DFT results

HSEsol gives the (100) face of monoclinic vanadium sesquioxide (V2O3) [C2/m] (14.9 Å thick layer) an average DOS within approximately ±0.2 eV of the Fermi level of 0.217 states/eV per atom.
DFT (r2SCAN) predicts that tetragonal TiPd2 [I4/mmm] has an average DOS within approximately ±0.2 eV of the Fermi level of 0.626 states/eV per atom and a Fermi-surface average of v_F of 3.448 10⁵ m/s.